Computed values

rev-vdW-DF2 on r²SCAN+rVV10 geometries predicts that the reaction B-O + HBr → B-Br + H-O of one molecule with one B-O bond in borophosphosilicate glass with a 3:2:14 molar ratio of boron to phosphorus to silicon (model composition Si28B6P4O75) (one typical scissile bond of 1.36 Å, first coordination shell of the attacked B: 3 O, of the leaving O: 1 B and 1 Si subtending 137°) (remark: not checked against measurements; the glass is a bond-switching model) has an energy of the unreacted molecule adjacent to the bond vs. the isolated molecule and guest-free glass of 0.28 eV.

harmonic transition-state theory on rev-vdW-DF2 gives Ir(CH2CHCH2)3* dissociation into Ir(CH2CHCH2)2* and CH2CHCH2* on Ir(211) with 7.7 preadsorbed CO per nm² (in-plane cell area 1.82 nm²) (remark: this method missed its lab check on clean surfaces' barriers; may be too fast, as any rise to the separated fragments isn't counted) a base-10 logarithm of the forward reaction rate constant in s⁻¹ at 200 °C of 8.8, a base-10 logarithm of the forward reaction rate constant in s⁻¹ at 300 °C of 9.4 and a base-10 logarithm of the forward reaction rate constant in s⁻¹ at 400 °C of 9.8.

r²SCAN molecular dynamics gives a lattice F atom given an initial recoil energy in AlF3 (176-atom α-AlF3 supercell at 0 K, 2-fold Al-coordinated recoil atom, direction ≈ [11-20] + 3°, 39° to the nearest bond, b = 0.2 Å for the F atom 4.8 Å ahead) (remark: not checked against measurements; from the kinematics of one head-on collision with a free atom) a minimum hydrogen ion kinetic energy to reach the recoil threshold for any stable defect of 113 eV, a minimum helium ion kinetic energy to reach the recoil threshold for any stable defect of 37.6 eV, a minimum boron ion kinetic energy to reach the recoil threshold for any stable defect of 23.4 eV, a minimum fluorine ion kinetic energy to reach the recoil threshold for any stable defect of 21.6 eV, a minimum argon ion kinetic energy to reach the recoil threshold for any stable defect of 24.7 eV and a minimum arsenic ion kinetic energy to reach the recoil threshold for any stable defect of 33.5 eV.

PBEsol on HSE06 geometries gives W on Hf's site next to a vacancy of O in monoclinic HfO2 (space group P21/c) (charge 0, spin 1, on the O site with 4 Hf at a mean 2.20 Å, about C1 symmetry, nucleus: O with 1 W at 2.16 Å and 3 Hf at 2.17 to 2.20 Å, 2.16 Å from the atom with the most spin) a Fermi contact hyperfine coupling a_iso of ¹⁷O of 1.71 MHz, a ¹⁷O anisotropic HFCC A_aniso (A∥ = A_iso + 2A_aniso) of 2.23 MHz, a quadrupolar coupling constant χ of oxygen-17 of -1.93 MHz and a net spin within the atom's Voronoi cell of 0.068 electrons.

r²SCAN on HSE06 geometries gives calcium incorporated on the aluminum sublattice neighboring a nitrogen-site vacancy in wurtzite AlN (space group P6_3mc) (charge +1, spin 1/2, about Cs symmetry, nucleus: Al with 4 N at 1.85 to 1.91 Å, 2.94 Å from the atom with the most spin, mean of 2 alike) (remark: the isotropic part lacks core polarization) an a_iso(²⁷Al) of 10.4 MHz and a ²⁷Al dipolar hyperfine coupling b (A∥ = a_iso + 2b) of 0.86 MHz.

DFT-PBEsol predicts that the band of the rock of CH3 bonded to O (6 modes per cell) at the reacting site after the step O-H* + Si(nPr)(OMe)3 → O-Si(OMe)3* + C3H8 on amorphous SiO2 with 4.1 OH per nm² (1.5 nm² cell) (remark: not checked against measurements; one small patch, and a learned potential made the glass; the product may have lower forms; rough, from few k-points) has an infrared band strength per cell, summed over the two in-plane axes of 250 km/mol.

rev-vdW-DF2 predicts that atomic H adsorbed on Al/Ni-terminated NiAl(110) precovered with 2.4 dmap per nm² (1.64 nm² cell, dmap: 1-dimethylamino-2-propoxide) (remark: this method missed its lab check on clean surfaces; the layer rearranges into a lower form than its reference; the clean surface's cell may differ in width) has a ΔΔE_ads vs. clean surface (positive = weaker binding) of -0.04 eV.

DFT-PBEsol predicts that randomly placed Zn atoms on Al sites in Al3Sc (space group Pm-3m) (2.9 per 100 lattice sites, or 4% of the Al sites) has an RMS atomic displacement from lattice sites of 0.01 Å and an ε₁,max over all cells, relative to the perfect crystal at equal volume, ±2 points of 0.1 %.